Computed values

crystal	symmetry	system	method	density of states within about 0.4 eV of the Fermi level [states/eV per atom]
ScCu8Sn3	P3m1	neutral interstitial H, 36-atom simulation cell	DFT (PBEsol)	0.353
HfRuGa5	P4/mmm	W on the Hf site, 1/4 substitution	DFT (r2SCAN)	0.354
tetragonal SrCuO2	-	La on the Sr site, 1/8 substitution	hybrid DFT (HSE06)	0.130
TaPtSi	Pnma	-	vdW-DF3-opt1	0.521
ordered AlP0.5As0.5	R-3m	-	rMS-RPBEl	0.297
Ca3Au8Sn3	P-1	-	HSE12s	0.332
ScCu6Si2	P4/mmm	Hf substituting for Sc, 1 in 4	DFT (PBEsol)	0.339
Hf3Rh2Al3	P-62m	neutral interstitial H, 24-atom simulation cell	DFT (r2SCAN)	0.401